- BaSrZn₂Sn₂ (P3̄m1, trigonal), biaxially strained by -2.4% in the (0001) plane, cell otherwise fixed: MACE-MPA-0 (machine-learned potential) energy difference ΔE with respect to the unstrained lattice 13.35 meV atom⁻¹, mean in-plane normal stress in the tension-positive convention -3.229 GPa
- AgCuZnSnTe4 (C2): r2SCAN cell volume per atom 30.4 Å³/atom
- Hf₃V₂C₃N₂ (I4/mmm, tetragonal), fixed Hf₃Nb₂C₃N₂ cell: N12 DOS within ~0.2 eV of EF 0.540 states/eV per atom
- Pb₂HgZn₂Te₅ (R3m, rhombohedral): HSE06 calculated band gap Eg 0.80 eV
- V₅Si (Cmmm, orthorhombic), under 5 GPa pressure: MACE-MPA-0 (machine-learned potential) cell volume per atom 12.6 Å³/atom
- Ag₂ZnSnS₃Te (Cm, monoclinic), Cm-type order, 50% pairs of dissimilar atoms: MS-PBEl (remark: doubtful: it includes the strain energy of another functional's geometry) heat of formation -0.22 eV atom⁻¹
- Ca₄SbS₂Cl (I4/mmm, tetragonal), fixed Ca₄AsS₂Cl cell: TPSSh calculated lowest direct band-gap energy E_dir 1.659 eV
- Cu₃Ga₃Se₄Te₂ (Cm, monoclinic): HSE06+D3(BJ) calculated band gap Eg 0.00 eV
- TlSeO₂F (P2₁/m, monoclinic), fixed KSeO₂F cell: HSE06+BSE binding energy of the lowest zero-momentum exciton 0.946 eV, lowest dipole-allowed exciton energy 2.647 eV, n(589 nm) with excitonic effects 2.203
- CsMnVF₆ (P312, trigonal): MACE-MPA-0 (machine-learned potential) elastic constant C44 2.54 GPa, Poisson's ratio (Hill) 0.315, speed of sound (longitudinal, polycrystalline) 2.922 km/s, transverse elastic wave velocity in the polycrystal 1.518 km/s, Debye temperature (elastic) 182.9 K
- Pt₂Co₃Rh (Pmm2, orthorhombic): PBEsol cell volume per atom 12.7 Å³/atom
- MnFeGe (Pmmn, orthorhombic), under 4 GPa pressure: r2SCAN calculated band gap Eg 0.00 eV
- KTcBr₆ (R3̄, rhombohedral): PBEsol cell volume per atom 30.6 Å³/atom
- Al2SSe2 (Cc), +1% uniaxial strain along [001], other dimensions held: HSE06 mean distance to the closest neighbouring atom 2.281 Å, shortest center-to-vertex distance in the Al coordination polyhedron 2.182 Å, longest Al bond length in the first coordination shell 2.444 Å
- VFe2Pt2 (C2/m), +2% uniaxial strain along [010], other dimensions held: r2SCAN (remark: doubtful) DOS within ~0.2 eV of EF 0.668 states/eV per atom, spin polarization around the Fermi energy -23.79 %, largest local magnetic moment (spin contribution) 3.040 Bohr magnetons
- KYNb2O6 (I-42m): r2SCAN heat of formation -2.93 eV atom⁻¹
- InMgSb (R3m, rhombohedral), biaxially strained by -3.6% in the (0001) plane, cell otherwise fixed: r2SCAN calculated band gap Eg 0.00 eV
- CrRuIrGa (R3m, rhombohedral), -2% [11̄00] uniaxial strain: PBEsol (remark: doubtful: the average over energy may be far from the value at the Fermi level itself, and can even change the other way) DOS within ~0.4 eV of EF 0.529 states/eV per atom
- ScY2AlGaN5 (Cm): r2SCAN crystal density 4.628 g cm⁻³, mean distance to the closest neighbouring atom 2.019 Å, lattice parameter along the a axis 11.67 Å, cell length b 3.451 Å, cell parameter along the c axis 8.431 Å, lattice parameter β (conventional cell) 124.6 degrees
- AuIF₆ (Fm3̄m, cubic): HSE06 calculated lowest direct band-gap energy E_dir 2.726 eV, harmonic average of the effective mass of holes over crystal directions 0.474 mₑ
- Nb₂Sn (I4/mmm, tetragonal): MS0 DOS within ~0.2 eV of EF 0.448 states/eV per atom, average vF 4.664 10⁵ m/s
- Ta2WNbSe8 (P-6m2): r2SCAN+D3(BJ) cell volume per atom 21.8 Å³/atom
- TaO (I-4m2): BEEF-vdW heat of formation -1.33 eV atom⁻¹
- BiSF (P4/nmm, tetragonal): LDA cell volume per atom 17.1 Å³/atom